Calculated properties

stishovite (SiO2) (P42/mnm) by DFT (PBEsol) => mean electron effective mass 0.43 m_e; vs expt.: SiO2 (amorphous): electron mass = 0.5 m_e (film, tunnelling effective mass, thermally grown thin oxide, Fowler-Nordheim tunnelling)
Na8HfO6 (R-3) by DFT (PBE) => mean electron effective mass 0.36 m_e
ordered Sn0.75Si0.25C (P-43m) by DFT (LDA) => mean electron effective mass 0.47 m_e
Sc2TiSiO7 (Cm) by DFT (PBEsol) (remark: doubtful) => mean electron effective mass 3.51 m_e
ordered Hf0.5Zr0.25Ti0.25S2 (C2/m), two-dimensional crystal, N = 2 layers by PBE+D3(BJ) => mean electron effective mass 0.52 m_e
HfS3 (P2_1/m), two-dimensional crystal, 1 layer thick by optB88-vdW => mean electron effective mass 0.43 m_e
ordered Ba0.5Sr0.5Cu2O2 (I-4m2) by DFT (r2SCAN) => mean electron effective mass 0.39 m_e
In6Se5S (Cm) by r2SCAN+D3(BJ) => mean electron effective mass 0.13 m_e
ordered MgSi0.5Ge0.5N2 (Pc) by DFT (PBEsol) => mean electron effective mass 0.30 m_e
TaNbP2O10 (P4mm) by DFT (PBEsol) (remark: doubtful) => mean electron effective mass 1.51 m_e
B2CS, two-dimensional crystal by DFT (PBEsol) => mean electron effective mass 0.46 m_e
ScAl2GaO6 (Cm) by DFT (PBEsol) => mean electron effective mass 0.39 m_e
cubic CsPbCl3 (Pm-3m) by DFT (r2SCAN) => mean electron effective mass 0.28 m_e
SnPtSe4 (C2/m), two-dimensional crystal, N = 2 layers by DFT (LDA) => mean electron effective mass 0.50 m_e
ordered Cs0.5K0.5F (P4/mmm) by r2SCAN+D3(BJ) => mean electron effective mass 0.49 m_e
ordered Sc0.6In0.2Ga0.2N (R3m) by DFT (LDA) => mean electron effective mass 0.52 m_e